DFT results

Formula; Case; Method; Remark; Result
clean Mo(110) surface; "surface Mo atom (bonded to 10 Mo, and to O of the adsorbate; 0.1 Å above the adsorbate-free surface's top heavy atom; one of 5 alike) beside reacted MeSO3H (split into CH3OS (on Mo), O (on Mo) and OH (on Mo)), adsorption density 0.89 nm⁻²"; RPBE ΔSCF on r2SCAN+rVV10 geometries; "its lab check passed, but had no case like this; other products may be lower"; "EB(Mo 3d5/2) (EF = 0, calibrated to one experimental line) 227.91 eV; Mo 3d5/2 chemical shift referenced to the substrate's own Mo 3d5/2 line 0.01 eV"
α-cristobalite SiO2(101) surface with 4.9 single silanol groups per nm²; "Mo atom (in ClH3MoO3; bonded to 3 O and Cl, and to 2 O of the surface) of the adsorbed product of the step O-MoCl2(OH)2* + H2O → O-MoCl(OH)3* + HCl (earlier: MoCl5 binds at O-H and loses Cl as HCl, then H2O replaces the grafted group's Cl with OH, releasing HCl (twice)), adsorption density 0.61 nm⁻²"; r2SCAN ΔSCF on r2SCAN+rVV10 geometries; "its lab check passed, but had no case like this; its calibration, in a metal, may not carry over; the product may have lower forms; about the mean of a spin-split line; functionals disagree widely; less sure for a transition metal in a compound"; Mo 3d5/2 core-level binding energy (CLBE, from the surface's pre-adsorption vacuum level, aligned to one measured peak) 238.02 eV
non-crystalline Al2O3 carrying 7.2 fluorine atoms per nm² of surface; "Mo atom (in F6Mo; bonded to 6 F, and to O of the surface) of reacted MoF6 (turned into F6MoO (with O from the slab, on Al)), adsorption density 0.90 nm⁻²"; r2SCAN ΔSCF on r2SCAN+rVV10 geometries; "its lab check passed, but had no case like this; one small patch, and a learned potential made the glass; the surface is metastable, as it has a lower form; its calibration, in a metal, may not carry over; other products may be lower; less sure, as electrons probably drifted into a level that the hole pulls down; functionals disagree widely; less sure for a transition metal in a compound"; Mo 3d5/2 core-level binding energy (CLBE, from the surface's pre-adsorption vacuum level, aligned to one measured peak) 241.83 eV